{"compound": "Mg2Rh5ZnB2", "space_group": "P4/mbm", "method": "HSE06", "density of electronic states g(E) within roughly 0.4 eV on either side of the Fermi level [states/eV per atom]": 0.252}
{"compound": "AuCu2NiZn4", "space_group": "R-3m", "method": "LDA", "density of electronic states g(E) within roughly 0.4 eV on either side of the Fermi level [states/eV per atom]": 0.293}